Compound & Symmetry & System & Functional & Remark & Result \\
\hline
monoclinic YLuSi$_{2}$O$_{7}$ & C2, #5 & - & DFT (PBE) & doubtful & hole effective mass (harmonic mean over directions) 2.700 mₑ \\
monoclinic ScTaCl$_{8}$ & P2, #3 & [010], [100] shear strain component = +2.25% & GLLB-SC & doubtful & hole effective mass (harmonic mean over directions) 2.298 mₑ \\
Ge$_{2}$PBr & - & freestanding sheet, uniaxial Δa/a$_{0}$ = -2.4%, with a the shortest lattice vector & DFT (PBE) & doubtful & hole effective mass (harmonic mean over directions) 0.557 mₑ \\
triclinic SnSiGe$_{2}$O$_{8}$ & P-1, #2 & ε$_{biax}$ = +0.5% in the (001) plane & MS2 & - & hole effective mass (harmonic mean over directions) 1.382 mₑ; strain energy 0.618 meV atom⁻¹; average in-plane stress (σ$_{xx}$ + σ$_{yy}$)/2 (tensile > 0) 2.070 GPa \\
Ga5AlSb6 & P3m1 & at 1.5 GPa & DFT (r2SCAN) & - & hole effective mass (harmonic mean over directions) 0.092 mₑ \\
monoclinic SiGe$_{5}$N$_{8}$ & Pm, #6 & -1.5% strain along the [010] axis, no transverse cell relaxation & DFT (PBEsol) & doubtful & hole effective mass (harmonic mean over directions) 3.314 mₑ; strain energy 3.877 meV atom⁻¹ \\
monoclinic LiAgF$_{4}$ & P2$_{1}$/c, #14 & - & r2SCAN+D3(BJ) & doubtful & hole effective mass (harmonic mean over directions) 4.419 mₑ \\
monoclinic WSSe & Cm, #8 & ε$_{biax}$ = +0.8% in the (100) plane & GFN1-xTB (tight binding) & - & hole effective mass (harmonic mean over directions) 0.710 mₑ; strain energy 1.559 meV atom⁻¹; average in-plane stress (σ$_{xx}$ + σ$_{yy}$)/2 (tensile > 0) 1.706 GPa \\
α-Ga$_{4}$GeO$_{8}$ & - & - & GLLB-SC & - & hole effective mass (harmonic mean over directions) 3.723 mₑ \\
RbGeI3 & Pm-3m & - & DFT (r2SCAN) & - & hole effective mass (harmonic mean over directions) 0.043 mₑ \\
Co2Cl3I3 & Amm2 & - & DFT (PBE) & - & hole effective mass (harmonic mean over directions) 2.124 mₑ \\
orthorhombic SrCaO$_{2}$ & Pnma, #62 & - & r2SCAN+D3(BJ) & - & hole effective mass (harmonic mean over directions) 1.387 mₑ \\
cubic InF$_{3}$ & Pm-3m, #221 & - & DFT (PBEsol) & doubtful & hole effective mass (harmonic mean over directions) 3.066 mₑ \\
trigonal Zn$_{3}$SeTe$_{2}$ & P3m1, #156 & ε$_{biax}$ = +2% in the (0001) plane & DFT (r2SCAN) & - & hole effective mass (harmonic mean over directions) 0.298 mₑ; strain energy 6.805 meV atom⁻¹; average in-plane stress (σ$_{xx}$ + σ$_{yy}$)/2 (tensile > 0) 2.065 GPa \\
Y3AlO6 & Cm & - & DFT (PBEsol) & doubtful & hole effective mass (harmonic mean over directions) 1.343 mₑ \\
Fe2BiAlO6 & #146 & - & DFT-LDA & doubtful: the gap is so narrow that the bands may be inverted & hole effective mass (harmonic mean over directions) 1.611 mₑ \\